Computed values

Formula & Symmetry & Method & Remark & Result \\
\hline
RbCl(100) on CuGaSe$_{2}$(110), coincidence cell 2 & - & r2SCAN+rVV10 with HSE06 band edges & - & valence band offset ΔE$_{v}$ (positive if lower in the substrate) -2.48 eV; conduction band offset ΔE$_{c}$ (positive if lower in the substrate) 2.45 eV \\
Al$_{0.875}$Ga$_{0.125}$P$_{0.6875}$Sb$_{0.3125}$/AlAs heterojunction on a (110) Al$_{0.875}$Ga$_{0.125}$P$_{0.6875}$Sb$_{0.3125}$ substrate & - & HSE06 + spin-orbit coupling & - & conduction band offset ΔE$_{c}$ (positive if lower in the first layer) 0.102 eV; valence band offset ΔE$_{v}$ (positive if lower in the second layer) 0.402 eV; computed E$_{g}$(first layer) 1.48 eV; computed E$_{g}$(second layer) 1.99 eV \\
AlSb(110)/hexagonal MoTe$_{2}$(0001) interface, coincidence cell 2 & - & r2SCAN+rVV10 & - & work of separation per unit area 0.222 J/m2; smallest cross-interface atomic separation 3.70 Å; interfacial dipole energy -0.0352 eV \\
Ge(110)/CuInS$_{2}$(101) interface, coincidence cell 2 & - & r2SCAN+rVV10 & - & work of separation per unit area 1.17 J/m2; smallest cross-interface atomic separation 2.31 Å; interfacial dipole energy -0.427 eV \\
AlP(110)/Bi$_{2}$MgO$_{6}$(110) interface & - & r2SCAN+rVV10 & - & work of separation per unit area 4.44 J/m2; smallest cross-interface atomic separation 1.56 Å; interfacial dipole energy -1.29 eV \\
WSi$_{2}$(001)/BiScO$_{3}$(010) interface & - & r2SCAN+rVV10 & - & smallest cross-interface atomic separation 1.62 Å; interfacial dipole energy 0.852 eV \\
Ag(111)/Ca$_{2}$Al$_{2}$O$_{5}$(010) interface & - & r2SCAN+rVV10 & - & smallest cross-interface atomic separation 2.26 Å; interfacial dipole energy 0.570 eV \\
Pb(001)/LiNbO$_{3}$(11$\bar{2}$0) (lithium niobate type) stack & - & r2SCAN+rVV10 & this method failed a lab check: a work of adhesion's change between two substrates & interface separation energy 0.370 J/m2; work of adhesion (capped at twice the metal surface energy) 0.366 J/m2; θ$_{c}$ 102 degrees \\
hexagonal MoS$_{2}$(0001) on SrSi$_{6}$N$_{8}$(010) & - & r2SCAN+rVV10 with HSE06 band edges & - & valence band offset ΔE$_{v}$ (positive if lower in the substrate) 1.22 eV; conduction band offset ΔE$_{c}$ (positive if lower in the substrate) -1.78 eV \\
Au$_{3}$Mg gate electrode on a-HfO$_{2}$ & - & r2SCAN meta-GGA & a learned potential made the glass; this method failed a lab check: effective work function on HfO₂ & effective metal work function 3.96 eV \\
Cmcm Y3Ge4(001) on C2/m NbTe2(20-1) & - & r2SCAN+rVV10 & - & work of separation per unit area 1.10 J/m2; smallest cross-interface atomic separation 3.05 Å; interfacial contact potential -2.14 eV \\
TaAs$_{2}$(10$\bar{1}$)/ScPtSb(110) interface & - & r2SCAN+rVV10 & - & smallest cross-interface atomic separation 2.48 Å; interfacial dipole energy 1.03 eV \\
Pnma GeSe(001) on Cmc21 HfGeTe4(010) & - & r2SCAN+rVV10 with HSE06 band edges & - & valence band offset ΔE$_{v}$ (positive if lower in the substrate) -0.120 eV; conduction band offset ΔE$_{c}$ (positive if lower in the substrate) 0.560 eV \\
Fm-3m Ag(110) on P21/c Ca3WO6(001), fit 4 & - & r2SCAN+rVV10 & this method failed a lab check: work of separation & work of separation per unit area 0.916 J/m2 \\
Al2 N1 Y6 & Fm$\bar{3}$m, no. 225 & r2SCAN meta-GGA & - & bulk modulus 64 GPa \\
La0.5Bi0.5Ga0.5Y0.5O3/PbZrO3 on PbHfO3(001) & - & a dielectric-dependent hybrid + spin-orbit coupling & - & valence band offset ΔE$_{v}$ (positive if lower in the second layer) -0.347 eV; computed E$_{g}$(first layer) 3.92 eV; computed E$_{g}$(second layer) 3.62 eV \\